Task: estimate the r2SCAN result for Cs2ZnF4 in I4/mmm.
Answer: E_above_hull 0.0 meV atom⁻¹, crystal binding energy relative to isolated atoms 3.75 eV/atom and crystal density 5.12 g/cm³

Task: estimate the r2SCAN result for YbLuRh4 in No. 216.
Answer: number of electrons in occupied 4f states per Lu atom 14, occupied Lu 4f band center relative to the Fermi level -4.78 eV, number of electrons in occupied 4d states per Rh atom 8.2 and occupied Rh 4d band center relative to the Fermi level -2.53 eV

Q: What does r2SCAN give for La2Pt4AsP3 in No. 115?
A: The heat of formation is -1.09 eV/atom.

Task: estimate the r2SCAN result for Hf2NbRh5 in No. 55.
Answer: total DOS at the Fermi energy calculated with SOC 0.39 per eV per atom and binding energy per atom relative to free atoms (SOC included) 6.40 eV/atom

Q: What does r2SCAN give for Mg5Au in P-62m?
A: The optical reflectivity R at 450 nm is 84 %, the optical reflectivity R at 550 nm is 83 %, the optical reflectivity R at 633 nm is 82 % and the optical reflectivity R at 650 nm is 82 %.

Task: estimate the r2SCAN result for tetragonal Mo2N.
Answer: resistivity–mean free path product along the worst axis 8.96 ×10⁻¹⁶ Ω m²

Q: What does r2SCAN give for CsLaCuO3 in No. 12?
A: The electron band mass is 1.90 m_0.

Task: estimate the r2SCAN result for V6GaAl5 in No. 71.
Answer: minimum V–Al interatomic distance 2.67 Å, minimum V–Ga interatomic distance 2.67 Å and first-neighbor distance r(Al–Al) 2.68 Å

Task: estimate the r2SCAN result for Mn2GeC in No. 194.
Answer: resistivity–mean free path product along the worst axis 74.8 ×10⁻¹⁶ Ω m²

Task: estimate the r2SCAN result for BaNi2AsP in I4mm.
Answer: real part of the dielectric function at 633 nm 0.86 and imaginary permittivity ε″ at 633 nm 6.7

Task: estimate the r2SCAN result for WFe2Zn in No. 225.
Answer: total DOS at the Fermi energy calculated with SOC 0.29 per eV per atom and binding energy per atom relative to free atoms (SOC included) 4.44 eV/atom

Task: estimate the r2SCAN with spin–orbit coupling result for MgTeCl6 in C2/m.
Answer: magnitude of the valence-band spin splitting 0.00 meV, valence-band spin-splitting strength αv 0.00 eV Å, CB spin splitting 0.00 meV and k-linear conduction-band spin-splitting coefficient 0.00 eV Å

Q: What does r2SCAN+rVV10 give for KLuAgTe3 in No. 11?
A: The number of electrons in occupied 3p states per K atom is 6.0, the occupied K 3p band center relative to the Fermi level is -13.70 eV, the number of electrons in occupied 4d states per Ag atom is 9.8, the occupied Ag 4d band center relative to the Fermi level is -4.08 eV, the number of electrons in occupied 5d states per Lu atom is 2.0 and the number of electrons in occupied 4f states per Lu atom is 14.

Task: estimate the r2SCAN+rVV10 result for Ba2CaIn2Bi4 in No. 12.
Answer: resistivity–mean free path product along the worst axis 339 ×10⁻¹⁶ Ω m²

Task: estimate the r2SCAN result for ThBrF3 in No. 62.
Answer: E_above_hull 0.0 meV atom⁻¹, crystal binding energy relative to isolated atoms 5.81 eV/atom, crystal density 7.02 g/cm³ and formation energy per atom including spin-orbit coupling -3.828 eV/atom

Q: What does r2SCAN give for Sr3Ca2Au in No. 71?
A: The perceptual lightness L* is 86, the CIE a* is 2, the yellowness (b*) is 7 and the C* (CIELAB color) is 7.

Q: What does r2SCAN give for rhombohedral lacunar spinel GaMo4Se8?
A: The electron band mass is 11.00 m_0.

Q: What does r2SCAN give for Fr2SrNb2O7 in No. 12?
A: The energy separation ΔE to the next valence band is 0.00 eV.

Q: What does r2SCAN+U give for LiUCl5 in No. 15?
A: The mean Li Bader volume is 3.8 Å3, the mean U Bader volume is 19.1 Å3 and the mean Cl Bader volume is 35.8 Å3.

Q: What does r2SCAN give for Sc6AsTe3S2 in No. 12?
A: The minimum Sc–S interatomic distance is 2.61 Å, the minimum Sc–As interatomic distance is 2.66 Å and the minimum Sc–Te interatomic distance is 2.96 Å.

Task: estimate the r2SCAN result for Ti10Sn6B in P-31m.
Answer: heat of formation -0.48 eV/atom

Task: estimate the r2SCAN+rVV10 result for Ba2Te3 in No. 2.
Answer: bulk elastic modulus 29 GPa

Task: estimate the r2SCAN result for Ca5Pd4 in No. 12.
Answer: V/N 24.6 A^3/atom

Q: What does r2SCAN+rVV10 give for Ca2Bi10O17 in No. 1?
A: The G-modulus is 14.6 GPa, the Young's modulus E is 39.1 GPa, the transverse contraction ratio is 0.34, the crystal density is 8.38 g/cm³, the bulk modulus (K) is 37.6 GPa and the elastic anisotropy index Aᵁ is 9.2.